Within transition-state theory on rev-vdW-DF2//r2SCAN+rVV10, the reaction O-H* + HfCp(NMe2)3 → O-Hf(C5H5)(NMe2)2* + HNMe2 (HfCp(NMe2)3 = (cyclopentadienyl)tris(dimethylamido)hafnium) at a full inhibitor layer of 1,2,4-triazole (bound by triazole + OH* → C2H2N3* + H2O; 4.2 per nm²), less one molecule per cell, on amorphous HfO2 surface with an OH density of 6.7 nm⁻² (1.19 nm² supercell, gas pressure 10 Pa) (remark: not checked against measurements; a surface atom is drawn up, over an unknown barrier; from a constrained structure, not a true saddle; one patch of a glass that a learned potential made; the top may be a constrained point on the way into the layer; with estimated vibrations) is found to have a log10(r_net / s⁻¹) per site at 150 °C, competing reactions neglected of -12.0, a log10(r_net / s⁻¹) per site at 250 °C, competing reactions neglected of -10.9 and a log10(r_net / s⁻¹) per site at 350 °C, competing reactions neglected of -10.1.
The reaction Ru(acac)3 → C15H20O6Ru* + H* (by C-H scission; Ru(acac)3 = tris(acetylacetonato)ruthenium) on clean Cu(111) (1.48 nm² supercell, gas pressure 10 Pa) was studied in transition-state theory on optB88-vdW//r2SCAN+rVV10 (remark: r2SCAN+rVV10 missed its lab check on sticking probabilities; a lower, reacted state exists; assumes that the H is carried off; with estimated vibrations), where its log10(r_net / s⁻¹) per site at 150 °C, competing reactions neglected equals -5.9, its log10(r_net / s⁻¹) per site at 250 °C, competing reactions neglected equals -5.7, its log10(r_net / s⁻¹) per site at 350 °C, competing reactions neglected equals -5.5 and its log10(r_net / s⁻¹) per site at 450 °C, competing reactions neglected equals -5.3.
The reaction C4H10O3P* + H2O → BuPO3H2 + OH* at a full inhibitor layer of butylphosphonic acid (bound by BuPO3H2 → PC4H10O3* + ½ H2; 5.6 per nm²) on pristine (100) surface of TiN (lateral cell area: 1.78 nm²) was studied in r2SCAN+rVV10 (remark: this method missed its lab check on layers' densities and losses), where its ΔE, separated reactants → adsorbed products equals 1.06 eV, its reaction energy from the separated reactants to the separated products equals 2.19 eV and its byproduct desorption energy, E_des equals 1.13 eV.
The reaction [C6H6N]* + ZnEt2 → Et* + [C6H6N]ZnEt (ZnEt2 = diethylzinc) at a full inhibitor layer of aniline (bound by aniline + OH* → C6H6N* + H2O; 4.5 per nm²) on amorphous Al2O3 surface with an OH density of 7.2 nm⁻² (lateral cell area: 1.11 nm²) was studied in r2SCAN+rVV10 (remark: not checked against measurements; one patch of a glass that a learned potential made; the slab has a lower form), where its ΔE, separated reactants → adsorbed products equals 1.86 eV and its reaction energy from the separated reactants to the separated products equals 0.68 eV.
Within rev-vdW-DF2//r2SCAN+rVV10, the reaction Mo(MeCp)(CO)2(NO) → O* + C8H7MoNO2* (Mo(MeCp)(CO)2(NO) = dicarbonyl(methylcyclopentadienyl)(nitrosyl)molybdenum) at a full inhibitor layer of aniline (bound by aniline → C6H6N* + ½ H2; 2.6 per nm²), less one molecule per cell, on clean Mo(110) (lateral cell area: 1.54 nm²) (remark: not checked against measurements) is found to have a saddle-point energy relative to the isolated reactants of -5.62 eV, an energy barrier with respect to the adsorbed state of 0.03 eV, a change in transition-state energy due to the inhibitor (inhibited − uninhibited, most favorable site on each) of 0.52 eV and a ΔE, separated reactants → adsorbed products of -9.03 eV.
HfCl4 adsorbed on a full inhibitor layer of (3-aminopropyl)triethoxysilane (bound by APTES → SiC9H22NO3* + H*; 1.7 per nm²), less one molecule per cell, on amorphous Si3N4 with 4.3 NH2 and 4.3 NH per nm² (1.16 nm² cell) was studied in rev-vdW-DF2//r2SCAN+rVV10 (remark: not checked against measurements; one patch of a glass that a learned potential made; the slab has a lower form), where its molecular adsorption energy, E(surface + molecule) − E(surface) − E(molecule) equals -2.10 eV.
MoCl5 adsorbed on clean Ru(10-10) (lateral cell area: 0.92 nm²) was studied in optB88-vdW//r2SCAN+rVV10 (remark: not checked against measurements; its electronic state is in doubt; r2SCAN+rVV10's magnetism here may be an artefact), where its molecular adsorption energy, E(surface + molecule) − E(surface) − E(molecule) equals -6.79 eV.
Within transition-state theory on r2SCAN+rVV10, the reaction O-H* + GaMe3 → O-GaMe2* + CH4 (GaMe3 = trimethylgallium) at a full inhibitor layer of (dimethylamino)trimethylsilane (bound by SiMe3(NMe2) + H* → SiC3H9* + C2H7N; 2.8 per nm²), less one molecule per cell, on amorphous SiO2 surface with an OH density of 4.1 nm⁻² (1.45 nm² supercell, gas pressure 10 Pa) (remark: not checked against measurements; one patch of a glass that a learned potential made; the slab has a lower form; with estimated vibrations) is found to have a log10 of the first-order rate constant for desorption of the gaseous product in s⁻¹ at 250 °C of 12.6 and a base-10 logarithm of the reactive sticking coefficient, 250 °C of -8.1.
Within transition-state theory on optB88-vdW//r2SCAN+rVV10, the reaction [C4H9S]* + HfCpCl3 → Cl* + [C4H9S]Hf(C5H5)Cl2 (HfCpCl3 = trichloro(cyclopentadienyl)hafnium) at a full inhibitor layer of butanethiol (bound by BuSH → C4H9S* + ½ H2; 6.1 per nm²) on clean W(110) (1.48 nm² supercell, gas pressure 10 Pa) (remark: not checked against measurements; an inhibitor lifts off the surface, over an unknown barrier; from a constrained structure, not a true saddle; includes a rearrangement of the surface; the final products' energy is unknown; the top may be a constrained point on the way into the layer; with estimated vibrations) is found to have a log10(r_net / s⁻¹) per site at 150 °C, competing reactions neglected of -28.9, a log10(r_net / s⁻¹) per site at 250 °C, competing reactions neglected of -23.7 and a log10(r_net / s⁻¹) per site at 350 °C, competing reactions neglected of -20.2.
Within rev-vdW-DF2//r2SCAN+rVV10, the reaction [C4H9S]* + HfCl4 → Cl* + [C4H9S]HfCl3 at a full inhibitor layer of butanethiol (bound by BuSH + OH* → C4H9S* + H2O; 3.8 per nm²) on non-crystalline RuO2 skin on Ru(0001) carrying 3.8 OH groups per nm² (native oxide of ruthenium, modelled) (lateral cell area: 1.57 nm²) (remark: not checked against measurements; from a constrained structure, not a true saddle; its electronic state is in doubt; one patch of a glass that a learned potential made) is found to have a saddle-point energy relative to the isolated reactants of 0.17 eV and an energy barrier with respect to the adsorbed state of 1.24 eV.
The reaction MoOF3* + H2 → MoHOF2* + HF on amorphous MoO3 slab with 4.1 OH per nm², standing in for the native oxide on Mo, on which O-H* + MoOF4 → O-MoOF3* + HF has taken place (1.46 nm² supercell, gas pressure 10 Pa) was studied in transition-state theory on r2SCAN+rVV10 (remark: not checked against measurements; from a constrained structure, not a true saddle; one patch of a glass that a learned potential made; the precursor's own reaction is doubtful; with estimated vibrations), where its base-10 logarithm of the reactive sticking coefficient, 250 °C equals -14.4.
Within transition-state theory on rev-vdW-DF2//r2SCAN+rVV10, the reaction MoCl5 → MoCl4* + Cl* at a full inhibitor layer of butanethiol (bound by BuSH → C4H9S* + ½ H2; 6.1 per nm²) on clean Co(0001) (1.47 nm² supercell, gas pressure 10 Pa) (remark: not checked against measurements; a surface atom is drawn up, over an unknown barrier; from a constrained structure, not a true saddle; the adsorbed precursor is ionized, so this holds only at about one per cell; the final products' energy is unknown; with estimated vibrations) is found to have a log10(r_net / s⁻¹) per site at 250 °C, competing reactions neglected of -24.9, a log10(r_net / s⁻¹) per site at 400 °C, competing reactions neglected of -19.6 and a log10(r_net / s⁻¹) per site at 550 °C, competing reactions neglected of -16.2.